When PbSnSSe [R3m] ([1-100] axis strained by +1.6%, remaining dimensions unchanged) is calculated with DFT (PBEsol), the lowest zone-center optical phonon frequency (negative if imaginary) is 11.50 cm-1.
We ran optPBE-vdW on MnSi2 [P6_422] and found that its lowest zone-center optical phonon frequency (negative if imaginary) is 115.7 cm-1.
We ran PET-OMat-S (machine-learned potential) on AuGeBi [P3m1] (remark: doubtful: it relaxed to a cell whose proportions differ from the given one's by over 8%) and found that its lowest zone-center optical phonon frequency (negative if imaginary) is 64.69 cm-1.
We ran HSE06+D3(BJ) on Mg6TeS5 [Cm] and found that its lowest zone-center optical phonon frequency (negative if imaginary) is 88.79 cm-1.